First-principles data

compound; case; functional; remark; result
Si(100)-(2×1), with one OH and one H on each dimer, and every OH on the same side of the row; "band of the rock of CH3 bonded to Si (mixed with the antisymmetric Si-C stretch of CH3 bonded to Si; the 3rd highest in wavenumber of 3 such; 3 modes per cell) at the reacting site after the step O-H* + SiMe3(NMe2) → O-SiMe3* + HNMe2, 1.2 nm² cell"; rev-vdW-DF2; "not checked against measurements; the product may have lower forms"; infrared intensity (per cell, field normal to the surface) 0.5 km/mol
hydroxylated α-cristobalite SiO2(101) (single silanols, 4.9 OH/nm²); "band of the bend of CH bonded to two C and Hf (mixed with the Si-O stretch of OH bonded to Si; the 5th highest in wavenumber of 6 such; 2 modes per cell) at the reacting site after the step O-H* + HfCp(NMe2)3 → O-Hf(C5H5)(NMe2)2* + HNMe2, 1.6 nm² supercell"; DFT-PBEsol; "not checked against measurements; the product may have lower forms; rough, from few k-points"; infrared intensity (per cell, summed over both in-plane directions) 74 km/mol